* substitutional boron impurity at the amorphous-Ti0.50Si0.50-on-Si contact (sample 14, atomic plane 1, Si site 3, first shell of 4 Ti and 2 Si): HSE06 + spin-orbit coupling segregation energy with respect to a bulk site 0.44 eV, change in electron Schottky barrier height 0.130 eV
* substitutional tin impurity at the amorphous-Ti0.50Si0.50-on-Si contact (sample 11, atomic plane 1, Si site 1, first shell of 3 Ti and 3 Si): r²SCAN (VASP, unrelaxed, spin orbit: False) segregation energy with respect to a bulk site -0.55 eV, change in electron Schottky barrier height -0.005 eV
* amorphous Hf0.50Si0.50 contact on Si (sample 4) with Se at void site 3 of the film, next to 2 Hf and 5 Si atoms: r²SCAN (VASP, relaxed) segregation energy with respect to a bulk site -0.38 eV, change in electron Schottky barrier height -0.043 eV, added volume ΔV from the dopant 13.5 Å³
* wide model 3 of the a-Ti0.50(Si,Ge)0.50/Si0.5Ge0.5 interface with Se_Ge in plane 4 (site 5, first shell of 1 Ge and 3 Si): HSE06 + spin-orbit coupling segregation energy with respect to a bulk site -1.42 eV, change in electron Schottky barrier height -0.412 eV
* substitutional phosphorus impurity at the amorphous-Co0.50Si0.50-on-Si contact (sample 1, atomic plane 1, Si site 1, first shell of 3 Co and 2 Si): HSE06 + spin-orbit coupling segregation energy with respect to a bulk site -1.06 eV, change in electron Schottky barrier height -0.100 eV
* substitutional gallium impurity at the a-Ti0.50(Si,Ge)0.50-on-Si0.5Ge0.5 contact (sample 4, atomic plane 3, Si site 1, first shell of 3 Ge and 1 Si): HSE06 (VASP, unrelaxed) segregation energy with respect to a bulk site -0.77 eV, change in electron Schottky barrier height 0.412 eV
* Ga for Si in plane 3 (site 1, with 4 Si as neighbours) at a contact of amorphous Ti0.50Si0.50 on Si, sample 2: HSE06 + spin-orbit coupling segregation energy with respect to a bulk site -1.31 eV, change in electron Schottky barrier height 0.260 eV
* substitutional Sn on Si site 1 of plane 4, with 4 Si nearest neighbors, in sample 2 of an amorphous Mo0.33Si0.67 contact to Si: r²SCAN (VASP, relaxed) segregation energy with respect to a bulk site -0.06 eV, change in electron Schottky barrier height -0.137 eV, added volume ΔV from the dopant 9.37 Å³
* Ge-site As impurity in the a-Ti0.62(Si,Ge)0.38 contact layer on Si0.5Ge0.5 (sample 1, site 7, coordination shell: 8 Ti, 1 Si): r²SCAN (VASP, unrelaxed, k points: 2) segregation energy with respect to a bulk site -1.35 eV, change in electron Schottky barrier height -0.001 eV
* Se substituting for Si on the film side of the interface between Si and amorphous Ti0.50Si0.50 (sample 1, site 1, coordinated by 4 Ti and 1 Si): HSE06 + spin-orbit coupling segregation energy with respect to a bulk site -2.29 eV, change in electron Schottky barrier height -0.003 eV
* amorphous Ti0.62Si0.38 contact on Si (sample 2) with As at void site 1 of the film, next to 3 Ti and 3 Si atoms: HSE06 + spin-orbit coupling segregation energy with respect to a bulk site -1.55 eV, change in electron Schottky barrier height 0.150 eV
* C for Si in plane 2 (site 1, with 2 Ge and 2 Si as neighbours) at a contact of amorphous Ti0.50(Si,Ge)0.50 on Si0.5Ge0.5, sample 17: r²SCAN (VASP, relaxed) segregation energy with respect to a bulk site -0.21 eV, change in electron Schottky barrier height 0.008 eV, added volume ΔV from the dopant -18.4 Å³
* P for Ge in plane 1 (site 3, with 1 Ti, 2 Ge and 2 Si as neighbours) at a contact of amorphous Ti0.50(Si,Ge)0.50 on Si0.5Ge0.5, sample 17: HSE06 + spin-orbit coupling segregation energy with respect to a bulk site -0.86 eV, change in electron Schottky barrier height -0.126 eV
* substitutional boron impurity at the amorphous-Co0.50Si0.50-on-Si contact (sample 1, atomic plane 1, Si site 1, first shell of 3 Co and 2 Si): HSE06 + spin-orbit coupling segregation energy with respect to a bulk site -0.28 eV, change in electron Schottky barrier height -0.05 eV
* substitutional aluminum dopant at the amorphous-Ti0.50Si0.50-on-Si contact (wide sample 9, atomic layer 1, Si site 5, neighbouring atoms: 2 Ti and 3 Si): HSE06 + spin-orbit coupling segregation energy with respect to a bulk site -1.54 eV, change in electron Schottky barrier height 0.034 eV
* S for Si in the film (site 1, with 2 Ti and 4 Si as neighbours) at a contact of amorphous Ti0.50Si0.50 on Si, wide sample 4: r²SCAN (our DFT code, on VASP's structure, force limit: 0.015) segregation energy with respect to a bulk site -3.04 eV, change in electron Schottky barrier height 0.089 eV
* substitutional aluminum impurity at the a-Ti0.50(Si,Ge)0.50-on-Si0.5Ge0.5 contact (sample 3, atomic plane 4, Si site 1, first shell of 1 Ge and 3 Si): r²SCAN (our DFT code, on VASP's structure) segregation energy with respect to a bulk site -0.05 eV, change in electron Schottky barrier height 0.601 eV
* substitutional phosphorus impurity at the amorphous-Ti0.50Si0.50-on-Si contact (sample 7, atomic plane 2, Si site 1, first shell of 1 Ti and 4 Si): r²SCAN (VASP, relaxed, k points: 4) segregation energy with respect to a bulk site -0.41 eV, change in electron Schottky barrier height -0.157 eV, added volume ΔV from the dopant -3.27 Å³
* C for Si in the film (site 1, with 4 Ti and 1 Si as neighbours) at a contact of amorphous Ti0.50Si0.50 on Si, sample 1: HSE06 + spin-orbit coupling segregation energy with respect to a bulk site -0.66 eV, change in electron Schottky barrier height -0.073 eV
* Se for Si in plane 1 (site 1, with 4 Si as neighbours) at a contact of amorphous Ni0.50Si0.50 on Si, sample 3: HSE06 (VASP, unrelaxed) segregation energy with respect to a bulk site -1.65 eV, change in electron Schottky barrier height -1.006 eV
* substitutional In on Si site 4 of plane 3, with 4 Si nearest neighbors, in sample 2 of an amorphous Ti0.33Si0.67 contact to Si: r²SCAN (VASP, relaxed, k points: 4, spin orbit: False) segregation energy with respect to a bulk site -0.87 eV, change in electron Schottky barrier height 0.295 eV, added volume ΔV from the dopant 4.04 Å³
* As for Si in plane 1 (site 1, with 1 Co and 3 Si as neighbours) at a contact of amorphous Co0.50Si0.50 on Si, sample 2: HSE06 + spin-orbit coupling segregation energy with respect to a bulk site -0.99 eV, change in electron Schottky barrier height -0.260 eV
* a-Ti0.33(Si,Ge)0.67/Si0.5Ge0.5 interface model 4 with S_Ge in plane 4 (site 3, first shell of 1 Ge and 3 Si): r²SCAN (our DFT code, on VASP's structure) segregation energy with respect to a bulk site -0.29 eV, change in electron Schottky barrier height -0.463 eV
* In in place of Ge in the film of an a-Ti0.50(Si,Ge)0.50-on-Si0.5Ge0.5 contact (site 11 of wide sample 4, coordination 4 Ti + 2 Ge + 1 Si): HSE06 + spin-orbit coupling segregation energy with respect to a bulk site -1.01 eV, change in electron Schottky barrier height 0.02 eV
* Sb for Si in the film (site 1, with 1 Ti and 3 Si as neighbours) at a contact of amorphous Ti0.50Si0.50 on Si, sample 10: r²SCAN (our DFT code, on VASP's structure, k points: 4) segregation energy with respect to a bulk site -0.67 eV, change in electron Schottky barrier height -0.071 eV
* B for Si in plane 3 (site 2, with 4 Si as neighbours) at a contact of amorphous Hf0.50Si0.50 on Si, sample 1: r²SCAN (our DFT code, on VASP's structure, k points: 4, spin orbit: False) segregation energy with respect to a bulk site -0.58 eV, change in electron Schottky barrier height 0.560 eV
* B replacing Ge in layer 1 at an amorphous Ti0.33(Si,Ge)0.67 contact to Si0.5Ge0.5 (sample 2, site 3, nearest neighbours: 1 Ti, 2 Ge, 1 Si): HSE06 + spin-orbit coupling segregation energy with respect to a bulk site 0.33 eV, change in electron Schottky barrier height -0.200 eV
* Sn replacing Ge in layer 1 at an amorphous Ti0.62(Si,Ge)0.38 contact to Si0.5Ge0.5 (sample 3, site 3, nearest neighbours: 3 Ti, 1 Ge, 2 Si): HSE06 + spin-orbit coupling segregation energy with respect to a bulk site 0.02 eV, change in electron Schottky barrier height -0.007 eV
* a-Ti0.50(Si,Ge)0.50/Si0.5Ge0.5 interface model 4 with Sb_Ge in plane 4 (site 3, first shell of 1 Ge and 3 Si): HSE06 + spin-orbit coupling segregation energy with respect to a bulk site -0.49 eV, change in electron Schottky barrier height -0.519 eV